Calculated properties

gaseous BCl2(NEt2)⁻, doublet, anion of: dichloro(diethylamino)borane / ωB97X-D3(BJ) (remark: the ion is at best metastable) / shortest central atom–ligand distance d(B–Cl) 1.879 Å / longest B–Cl distance from the central atom to a ligand 1.901 Å / R_B–N 1.477 Å / θ(Cl–B–Cl) 110 ° / smallest chlorine–boron–nitrogen angle 112 ° / maximum Cl–B–N valence angle 113 °
gaseous BCl3(PH3)⁺, doublet, in loosely held pieces, cation of: trichloro(phosphine)boron / ωB97X-D3(BJ) (remark: DFT may falsely share the charge between the ion's pieces) / minimum B-Cl distance 1.699 Å / R_B–P 3.422 Å